Simulation summary

r2SCAN predicts that Mn5Pd3 in Cmmm has a ΔHf of -0.4 eV atom⁻¹.
r2SCAN+rVV10 gives iron aluminum antimonide (FeAlSb) in I4/mmm, #139 a ΔHf of 0.0 eV atom⁻¹.
r2SCAN gives copper zinc oxide (Cu2Zn2O3) in Pca21, #29 a ΔHf of -1.1 eV atom⁻¹.
r2SCAN+U+rVV10 gives Mn2Sn2O5 in Cmcm a ΔHf of -1.8 eV atom⁻¹.
r2SCAN gives intermetallic Mn2CoPd in Fm-3m, #225 a ΔHf of -0.2 eV atom⁻¹.
r2SCAN+rVV10 gives RuIrO3(TeO3) in P21, #4 a ΔHf of -1.0 eV atom⁻¹.
r2SCAN+rVV10 gives chromium osmium oxide (CrOsO4) in I41md, #109 a ΔHf of -1.7 eV atom⁻¹.
r2SCAN+rVV10 gives zinc zirconium sulfide (Zn3ZrS5) in P31m, #157 a ΔHf of -1.2 eV atom⁻¹.
r2SCAN predicts that titanium ruthenium silicide (Ti2RuSi) in Cm, #8 has a ΔHf of -0.8 eV atom⁻¹.
r2SCAN predicts that K3MnGa2O6(OH)4 in Cm, #8 has a ΔHf of -1.6 eV atom⁻¹.
r2SCAN gives scandium vanadate (ScVO4) in P21212, #18 a ΔHf of -3.0 eV atom⁻¹.
r2SCAN+U+rVV10 predicts that LiV2OF7 in P-4c2, #116 has a ΔHf of -2.9 eV atom⁻¹.
r2SCAN+rVV10 gives Ta2VBi in Cm a ΔHf of 0.0 eV atom⁻¹.
r2SCAN gives Ru2IrO6 in P42/mnm a ΔHf of -1.1 eV atom⁻¹.
r2SCAN+U predicts that rubidium sodium chromium fluoride (Rb2NaCrF6) in Fm-3m, #225 has a ΔHf of -3.2 eV atom⁻¹.
r2SCAN gives aluminum titanium tantalum nitride (AlTiTaN4) in C2/m, #12 a ΔHf of -1.4 eV atom⁻¹.
r2SCAN gives zirconium nitride (Zr2N) in P-1, #2 (spin polarisation off) a ΔHf of -1.3 eV atom⁻¹.
r2SCAN gives copper tantalum oxide (Cu4TaO4) in P1, #1 a ΔHf of -1.4 eV atom⁻¹.
r2SCAN gives gallium oxide (Ga3O4) in P21/c, #14 a ΔHf of -1.9 eV atom⁻¹.
SCAN gives Be19SiO2N10 in P63/mmc, #194 a ΔHf of -1.1 eV atom⁻¹.
r2SCAN+rVV10 gives bismuth aluminum telluride (BiAl3Te6) in P-31c, #163 a ΔHf of -0.4 eV atom⁻¹.
r2SCAN+rVV10 predicts that ZnBe2Se3 in P42/mmc has a ΔHf of -0.7 eV atom⁻¹.
r2SCAN+rVV10 predicts that ScNbOSe2 in R-3m has a ΔHf of -2.1 eV atom⁻¹.
r2SCAN gives CaTiRhAgBi3 in P4/nmm, #129 a ΔHf of -0.4 eV atom⁻¹.